{"formula": "methylated amorphous SiO2 with 2.8 × 10¹⁴ Si-CH3/cm² and 1.4 × 10¹⁴ OH/cm² (SiOCH model)", "case": "reaction C2H3O2* + HCl → AcOH + Cl* at a full inhibitor layer of acetic acid (bound by AcOH + OH* → C2H3O2* + H2O; 0.7 per nm²), 1.45 nm² surface unit cell, gas-phase pressure of 10 Pa", "xc": "transition-state theory on rev-vdW-DF2//r2SCAN+rVV10", "remark": "r2SCAN+rVV10 missed its lab check on layers' densities and losses; a higher saddle may lie on the way; one patch of a glass that a learned potential made; the saddle covers only part of the step; the slab may have a lower form", "Arrhenius parameter E_a for the rate constant from the adsorbed state at 250 °C [eV]": 0.71, "log10[k(250 °C)/s⁻¹] for the adsorbed precursor state reacting": 3.7, "log10(k_rev/s⁻¹) at 250 °C": 5.2, "log10 of the reaction probability at 250 °C": -8.3}
{"formula": "a-HfO2 (6.7 OH/nm²)", "case": "HfCl4 adsorbed on a full inhibitor layer of 1,2-ethanedithiol (bound by ethanedithiol + OH* → C2H5S2* + H2O; 3.3 per nm²), simulation cell cross-section 1.19 nm²", "xc": "r2SCAN+rVV10", "remark": "not checked against measurements; one patch of a glass that a learned potential made", "adsorption energy for molecular (undissociated) adsorption, negative if favourable [eV]": -1.14}
{"formula": "bare Ru(0001)", "case": "reaction RuCpEt(CO)2 → Ru(C5H5)Et(CO)* + CO* (RuCpEt(CO)2 = dicarbonyl(cyclopentadienyl)(ethyl)ruthenium) at a full inhibitor layer of acetylacetone (enol) (bound by Hacac → C5H7O2* + ½ H2; 2.5 per nm²), less one molecule per cell,, 1.57 nm² cell, gas at 10 Pa", "xc": "transition-state theory on r2SCAN+rVV10", "remark": "not checked against measurements; from a constrained structure, not a true saddle; the top may be a constrained point on the way into the layer; with estimated vibrations", "log10[k(250 °C)/s⁻¹] for the adsorbed precursor state reacting": 7.2}
{"formula": "clean (100)-oriented TiN surface", "case": "reaction Y(MeCp)3 → Y(MeCp)2* + MeCp* (Y(MeCp)3 = tris(methylcyclopentadienyl)yttrium) at a full inhibitor layer of butanethiol (bound by BuSH → C4H9S* + ½ H2; 5.6 per nm²), less one molecule per cell,, simulation cell cross-section 1.78 nm²", "xc": "rev-vdW-DF2//r2SCAN+rVV10", "remark": "not checked against measurements; a surface atom is drawn up, over an unknown barrier; from a constrained structure, not a true saddle; its electronic state is in doubt; the reference layer relaxed to a lower form", "apparent barrier (transition state vs. separated reactants) [eV]": 7.41, "transition-state energy relative to the adsorbed state [eV]": 7.98, "ΔE‡ shift of the TS level by the inhibitor (inhibited − uninhibited, best site on each) [eV]": 7.78}
{"formula": "Si0.5Ge0.5(100)-(2×1) with the dangling bond of each dimer atom saturated by one H", "case": "reaction RuCp2 → Ru(C5H5)* + C5H5* (RuCp2 = bis(cyclopentadienyl)ruthenium), simulation cell cross-section 1.22 nm²", "xc": "HSE06-D3(BJ)//r2SCAN+rVV10", "remark": "not checked against measurements; one random arrangement of the alloy; other bonds change too", "annealed-surface reaction energy, separated reactants to adsorbed products [eV]": 1.37}
{"formula": "clean W(110) surface", "case": "reaction [C3H5O]* + MoCl5 → Cl* + [C3H5O]MoCl4 at a full inhibitor layer of acetone (bound by acetone → C3H5O* + ½ H2; 4.7 per nm²), 1.48 nm² surface unit cell, gas-phase pressure of 10 Pa", "xc": "transition-state theory on r2SCAN+rVV10", "remark": "not checked against measurements; each molecule is taken to wait as the bound ion; from a constrained structure, not a true saddle; the adsorbed precursor is ionized, so this holds only at about one per cell; the top may be a constrained point on the way into the layer; with estimated vibrations", "Arrhenius parameter E_a for the rate constant from the adsorbed state at 400 °C [eV]": 1.23, "lg(A/s⁻¹) for the forward reaction of the adsorbed reactant, T = 400 °C": 12.2, "log10[k(400 °C)/s⁻¹] for the adsorbed precursor state reacting": 2.9}
{"formula": "clean Mo(110) surface", "case": "Si(NCO)4 adsorbed on a full inhibitor layer of butanethiol (bound by BuSH → C4H9S* + ½ H2; 5.9 per nm²), less one molecule per cell,, 1.54 nm² surface unit cell, gas-phase pressure of 10 Pa", "xc": "transition-state theory on optB88-vdW//r2SCAN+rVV10", "remark": "not checked against measurements; with estimated vibrations", "log10(equilibrium coverage) of the molecularly adsorbed species at 250 °C, as a fraction of sites and with reactions neglected": -7.7}
{"formula": "Si(100)-(2×1), with one Cl on each dimer atom", "case": "reaction Hf(MeCp)2Me(OMe) → HfC13H17O(Cl)* + CH3* (in which the surface's Si-Cl bond parts, with what it took from the surface in brackets; Hf(MeCp)2Me(OMe) = methoxo(methyl)bis(methylcyclopentadienyl)hafnium), 1.18 nm² cell", "xc": "r2SCAN+rVV10", "d_TS(C–Si) of the bond formed in the reaction [angstrom]": 2.60, "d_TS(Si–Cl) of the bond cleaved in the reaction [angstrom]": 2.23, "lower bound on the imaginary frequency along the reaction coordinate at the transition state [1/cm]": 294}
{"formula": "adsorbate-free (010) face of NiSi (Miller indices referred to the Pnma cell with b shortest)", "case": "reaction Ru(tmm)(CO)3 → Ru(tmm)(CO)2* + CO* (Ru(tmm)(CO)3 = tricarbonyl(trimethylenemethane)ruthenium) at a full inhibitor layer of butanethiol (bound by BuSH → C4H9S* + H*; 4.4 per nm²), 1.13 nm² surface unit cell, gas-phase pressure of 10 Pa", "xc": "transition-state theory on r2SCAN+rVV10", "remark": "not checked against measurements; a by-product's leaving isn't counted; the product can fall back, so it assumes a further step that takes 1 s; the slab has a lower form; with estimated vibrations", "log₁₀ of the net reaction rate per surface site (s⁻¹) at 150 °C, side reactions ignored": -32.6, "log₁₀ of the net reaction rate per surface site (s⁻¹) at 250 °C, side reactions ignored": -29.4, "log₁₀ of the net reaction rate per surface site (s⁻¹) at 350 °C, side reactions ignored": -27.2}
{"formula": "amorphous Si3N4 with 4.3 NH2 and 4.3 NH per nm², carrying the product of N-H* + MoCp2H2 → N-MoH2(C5H5)* + CpH", "case": "reaction MoH2(C5H5)* + H2 → MoH3* + CpH, 1.16 nm² cell, gas at 10 Pa", "xc": "transition-state theory on rev-vdW-DF2//r2SCAN+rVV10", "remark": "not checked against measurements; a lower path may exist; includes a rearrangement of the surface; its edge-sharing tetrahedra may be unusually reactive; one patch of a glass that a learned potential made; the product can fall back, so it assumes a further step that takes 1 s; the slab has a lower form; with estimated vibrations", "log₁₀ of the net reaction rate per surface site (s⁻¹) at 150 °C, side reactions ignored": -17.0, "log₁₀ of the net reaction rate per surface site (s⁻¹) at 250 °C, side reactions ignored": -16.0, "log₁₀ of the net reaction rate per surface site (s⁻¹) at 350 °C, side reactions ignored": -13.8, "log₁₀ of the net reaction rate per surface site (s⁻¹) at 450 °C, side reactions ignored": -11.0}
{"formula": "clean Cu(111) surface", "case": "reaction Ru(tmm)(CO)3 → Ru(tmm)(CO)2* + CO* (Ru(tmm)(CO)3 = tricarbonyl(trimethylenemethane)ruthenium) at a full inhibitor layer of butanethiol (bound by BuSH → C4H9S* + ½ H2; 6.1 per nm²), 1.48 nm² surface unit cell, gas-phase pressure of 10 Pa", "xc": "transition-state theory on rev-vdW-DF2//r2SCAN+rVV10", "remark": "not checked against measurements; a structure isn't fully relaxed; a surface atom is drawn up, over an unknown barrier; from a constrained structure, not a true saddle; the inhibitors move aside, over an unknown barrier; with estimated vibrations", "log10[k(250 °C)/s⁻¹] for the adsorbed precursor state reacting": -26.9, "log10 of the reaction probability at 250 °C": -43.0}
{"formula": "Ge(100)-(2×1), with one H on each dimer atom", "case": "reaction MoCl5 → MoCl4* + Cl*, 1.28 nm² cell, gas at 10 Pa", "xc": "transition-state theory on optB88-vdW//r2SCAN+rVV10", "remark": "r2SCAN+rVV10 missed its lab check on sticking probabilities; a lower path may exist; an electron probably moves on adsorption; with estimated vibrations", "log10[k(250 °C)/s⁻¹] for the adsorbed precursor state reacting": 2.7}
{"formula": "amorphous Al2O3 with 7.2 × 10¹⁴ F atoms/cm²", "case": "reaction F* + HfCl4 → Cl* + HfFCl3 at a full inhibitor layer of aniline (bound by aniline → aniline*; 0.9 per nm²), 1.11 nm² surface unit cell, gas-phase pressure of 10 Pa", "xc": "transition-state theory on r2SCAN+rVV10", "remark": "not checked against measurements; in the adsorbed product the ligand only bridges to the surface; one patch of a glass that a learned potential made; the slab has a lower form; with estimated vibrations", "log10(k_rev/s⁻¹) at 250 °C": 10.0, "E_a,des of the gaseous product at 250 °C (Arrhenius) [eV]": 1.33, "log10 of the pre-exponential factor for product desorption in s⁻¹ at 250 °C": 17.7, "log10 k_des (k_des in s⁻¹) for the gaseous product at 250 °C": 4.9}
{"formula": "a-WO3 surface (4.1 OH nm⁻²) representing the native oxide of tungsten", "case": "MoCl5 adsorbed on a full inhibitor layer of ethanol (bound by EtOH + OH* → C2H5O* + H2O; 3.4 per nm²), less one molecule per cell,, 1.46 nm² surface unit cell, gas-phase pressure of 10 Pa", "xc": "transition-state theory on r2SCAN+rVV10", "remark": "not checked against measurements; one patch of a glass that a learned potential made; with estimated vibrations", "log10(equilibrium coverage) of the molecularly adsorbed species at 400 °C, as a fraction of sites and with reactions neglected": -6.2}
{"formula": "hydroxylated m-ZrO2(-111) with 4.5 bridging OH/nm²", "case": "reaction [C4H10O3P]H* + Hf(NMe2)4 → [C4H10O3P]Hf(NMe2)3* + HNMe2 (Hf(NMe2)4 = tetrakis(dimethylamido)hafnium) at a full inhibitor layer of butylphosphonic acid (bound by BuPO3H2 + OH* → PC4H10O3* + H2O; 4.5 per nm²), less one molecule per cell,, 1.33 nm² surface unit cell, gas-phase pressure of 10 Pa", "xc": "transition-state theory on r2SCAN+rVV10", "remark": "not checked against measurements; a chelated product may be lower; the reference layer relaxed to a lower form; the top may be a constrained point on the way into the layer; with estimated vibrations", "log10(k_rev/s⁻¹) at 250 °C": 0.7}
{"formula": "a-MoO3 with 4.1 OH/nm² (Mo native oxide model)", "case": "reaction [C5H4N]H* + MoO2Cl2 → [C5H4N]MoO2Cl* + HCl at a full inhibitor layer of pyridine (bound by pyridine → C5H4N* + H*; 2.0 per nm²), simulation cell cross-section 1.46 nm²", "xc": "HSE06-D3(BJ)//r2SCAN+rVV10", "remark": "not checked against measurements; from a constrained structure, not a true saddle; one patch of a glass that a learned potential made", "apparent barrier (transition state vs. separated reactants) [eV]": -0.22}